{"formula": "NiWAs2", "sg": "P63/mmc", "xc": "PET-OMat-S (machine-learned potential)", "elastic stiffness coefficient c44 [GPa]": 93.26, "Poisson's ratio from the Hill-averaged bulk and shear moduli": 0.300, "longitudinal sound velocity vl (polycrystalline) [km s⁻¹]": 4.906, "transverse sound velocity vt of the polycrystalline aggregate [km s⁻¹]": 2.620, "Debye temperature (elastic) [K]": 348.9}
{"formula": "beryllium mercury telluride BeHg6Te7", "sg": "R3", "xc": "PBEsol", "elastic stiffness coefficient c44 [GPa]": 13.63, "Poisson's ratio from the Hill-averaged bulk and shear moduli": 0.340, "longitudinal sound velocity vl (polycrystalline) [km s⁻¹]": 2.894, "transverse sound velocity vt of the polycrystalline aggregate [km s⁻¹]": 1.425, "Debye temperature (elastic) [K]": 149.5}
{"formula": "Ba1 F1 Ge1 Sc1", "sg": "P4/nmm", "case": "using the BaScSiF cell parameters", "xc": "PBEsol", "elastic stiffness coefficient c44 [GPa]": 22.64, "Poisson's ratio from the Hill-averaged bulk and shear moduli": 0.277, "longitudinal sound velocity vl (polycrystalline) [km s⁻¹]": 4.059, "transverse sound velocity vt of the polycrystalline aggregate [km s⁻¹]": 2.256, "Debye temperature (elastic) [K]": 257.8}
{"formula": "calcium rhodium platinum silicide CaRhPtSi2", "sg": "I-4m2", "xc": "SevenNet-l3i5 (machine-learned potential)", "elastic stiffness coefficient c44 [GPa]": 42.40, "Poisson's ratio from the Hill-averaged bulk and shear moduli": 0.356, "longitudinal sound velocity vl (polycrystalline) [km s⁻¹]": 4.761, "transverse sound velocity vt of the polycrystalline aggregate [km s⁻¹]": 2.251, "Debye temperature (elastic) [K]": 291.7}
{"formula": "Be1 Cd7 S7 Se1", "sg": "R3m", "xc": "SevenNet-l3i5 (machine-learned potential)", "elastic stiffness coefficient c44 [GPa]": 12.75, "Poisson's ratio from the Hill-averaged bulk and shear moduli": 0.376, "longitudinal sound velocity vl (polycrystalline) [km s⁻¹]": 3.991, "transverse sound velocity vt of the polycrystalline aggregate [km s⁻¹]": 1.780, "Debye temperature (elastic) [K]": 204.1}
{"formula": "Lu4FeZn3 intermetallic", "sg": "P4/mmm", "case": "using the Sc4FeZn3 cell parameters", "xc": "PET-OMat-S (machine-learned potential)", "elastic stiffness coefficient c44 [GPa]": 58.32, "Poisson's ratio from the Hill-averaged bulk and shear moduli": 0.322, "longitudinal sound velocity vl (polycrystalline) [km s⁻¹]": 3.952, "transverse sound velocity vt of the polycrystalline aggregate [km s⁻¹]": 2.027, "Debye temperature (elastic) [K]": 258.3}
{"formula": "niobium ruthenium silicide NbRu5Si4", "sg": "P4/mmm", "xc": "PET-OMat-S (machine-learned potential)", "elastic stiffness coefficient c44 [GPa]": 62.92, "Poisson's ratio from the Hill-averaged bulk and shear moduli": 0.336, "longitudinal sound velocity vl (polycrystalline) [km s⁻¹]": 6.303, "transverse sound velocity vt of the polycrystalline aggregate [km s⁻¹]": 3.133, "Debye temperature (elastic) [K]": 441.9}
{"formula": "CrNi8", "sg": "I4/mmm", "xc": "MEAM (force field)", "elastic stiffness coefficient c44 [GPa]": 123.5, "Poisson's ratio from the Hill-averaged bulk and shear moduli": 0.300, "longitudinal sound velocity vl (polycrystalline) [km s⁻¹]": 5.862, "transverse sound velocity vt of the polycrystalline aggregate [km s⁻¹]": 3.132, "Debye temperature (elastic) [K]": 468.2}